orthorhombic GaAlN2 (Pmc21, No. 26), antisite N on the Ga sublattice (NGa)
functional: DFT-HSE06
transition level above valence band (+2/+1): 1.04 eV
transition level below conduction band (+2/+1): 3.34 eV
transition level above valence band (+1/0): 2.11 eV
transition level below conduction band (+1/0): 2.26 eV

triclinic Pb2B2O5 (P1, No. 1), N substitutional on O (NO), 1a site at (0.3, 0.27, 0.84)
functional: r2SCAN with HSE06 band edges
transition level above valence band (+2/+1): 0.49 eV
transition level below conduction band (+2/+1): 3.27 eV
transition level above valence band (+1/0): 1.16 eV
transition level below conduction band (+1/0): 2.60 eV
transition level above valence band (0/-1): 1.69 eV
transition level below conduction band (0/-1): 2.08 eV